Simulation summary

Within r2SCAN+rVV10, Bi₃ScSn₂ (Pbam) is found to have a mass density of 8.64 g/cc, an energy relative to competing phases of 78 meV/atom, an atomisation energy per atom of 3.34 eV atom⁻¹ and a D(E_F) of 0.45 per eV per atom.
Within r2SCAN, Cu₂InNi (Pnma) is found to have an E_f of -0.06 eV atom⁻¹.
Ni2MoO5 (P1) was studied in r2SCAN+U, where its computed VBM–CBM gap equals 0.73 eV.
Within r2SCAN, Au₂CCr₂ (P3̄m1) is found to have a mass density of 12.33 g/cc, an atomisation energy per atom of 4.32 eV atom⁻¹ and a D(E_F) of 0.312 per eV per atom.
LaAu3C3 (P-3m1) was studied in r2SCAN, where its magnetization M equals 0.00 μB per atom.
Within r2SCAN+U, GeNiO₅Pt (P1̄) is found to have a computed direct band gap of 1.48 eV.
CsInPo₂ (I4/mcm) was studied in r2SCAN+rVV10, where its energy relative to competing phases equals -65 meV/atom.
Al₂NiO₆Ti (R3) was studied in r2SCAN+U, where its volume equals 9.3 Å^3/atom.
MnRh₄W₃ (Pmm2) was studied in r2SCAN, where its E_f equals -0.17 eV atom⁻¹.
Within r2SCAN+rVV10, CrHfO₇Ti (Pbcm) is found to have a mass density of 4.96 g/cc, an energy relative to competing phases of 53 meV/atom and an atomisation energy per atom of 6.33 eV atom⁻¹.
Within r2SCAN, GaTi3N4 (P3m1) is found to have a volume of 9.9 Å^3/atom.
The (010) surface of Cr2FeP3 (Pnma) was studied in r2SCAN, where its surface energy σ equals 1.69 J m-2.
Within r2SCAN, Ba4CuN3 (P-6m2) is found to have a volume of 26.9 Å^3/atom.
Within HSE06, AlInMnO₆Sc (P3m1) is found to have a computed VBM–CBM gap of 2.57 eV.
GeSi2N4 (R-3) was studied in r2SCAN, where its E_f equals -0.91 eV atom⁻¹.
Cu₄MgSc (F4̄3m) was studied in r2SCAN, where its E_f equals -0.23 eV atom⁻¹.
the Fe₂GeO₅(0 0 1) surface (Pbam) was studied in r2SCAN (remark: may be polar), where its surface energy σ equals 0.60 J m-2.
The (011) surface of GeSiO4 (P2/c) was studied in r2SCAN, where its surface energy σ equals 1.53 J m-2.
CoNiTi₂ (Pm3̄m) was studied in r2SCAN, where its volume equals 13.4 Å^3/atom.
CuO₃Pr (Imma) was studied in r2SCAN+U, where its mass density equals 7.38 g/cc and its energy relative to competing phases equals 25 meV/atom.
Within r2SCAN, Ga₂O₆SiZn (Imma) is found to have a mass density of 5.45 g/cc, an energy relative to competing phases of 53 meV/atom and an atomisation energy per atom of 5.15 eV atom⁻¹.
Within r2SCAN, Al₅Fe₂Rh₃ (P4/mmm) is found to have an E_f of -0.77 eV atom⁻¹.
Within r2SCAN+rVV10, LiBiPo2 (R-3m) is found to have an E_f of -0.44 eV atom⁻¹.
Within r2SCAN+U, CuF₇NaV (C2/c) is found to have a largest altermagnetic splitting between spin-up and spin-down bands of 0.32 eV, an average altermagnetic spin splitting of 0.061 eV and a stabilization energy of the best altermagnetic state over the best non-altermagnetic state of 0.2 meV per magnetic atom.